First-principles data

## amorphous SiO2 with 4.1 OH per nm², reaction O-H* + MoF6 → O-MoF5* + HF at a full inhibitor layer of bis(dimethylamino)dimethylsilane (bound by SiMe2(NMe2)2 + H* → SiC4H12N* + C2H7N; 2.1 per nm²), less one molecule per cell,, 1.45 nm² cell, gas at 10 Pa
transition-state theory on r²SCAN+rVV10 results
remark: not checked against measurements; its electronic state is in doubt; one patch of a glass that a learned potential made; the reference layer relaxed to a lower form; the slab has a lower form; with estimated vibrations
Arrhenius activation energy at 400 °C, relative to the adsorbed state: 0.85 eV
log10 of the prefactor of the reaction from the adsorbed state in s⁻¹ at 400 °C: 12.0
log10 of the rate constant from the adsorbed state in s⁻¹ at 400 °C: 5.6

## amorphous Si3N4 with 4.3×10¹⁴ cm⁻² NH2 and 4.3×10¹⁴ cm⁻² NH, reaction N-H* + Ru(EtCp)(dmpd) → N-Ru(dmpd)* + EtCpH (Ru(EtCp)(dmpd) = (2,4-dimethylpentadienyl)(ethylcyclopentadienyl)ruthenium) at a full inhibitor layer of acetic acid (bound by AcOH + NH2* → C2H3O2* + NH3; 4.3 per nm²), less one molecule per cell,, 1.16 nm² cell, gas at 10 Pa
transition-state theory on ωB97M-V//r²SCAN+rVV10 results
remark: not checked against measurements; a spectator ligand has slipped on or left its metal; its edge-sharing tetrahedra may be unusually reactive; one patch of a glass that a learned potential made; the slab has a lower form; with estimated vibrations
Arrhenius activation energy at 250 °C, relative to the adsorbed state: 3.28 eV
log10 of the rate constant from the adsorbed state in s⁻¹ at 250 °C: -19.2
log10 of the rate constant of the reverse reaction in s⁻¹ at 250 °C: 9.8
log10 of the probability of reaction per gas-surface collision at 250 °C: -28.0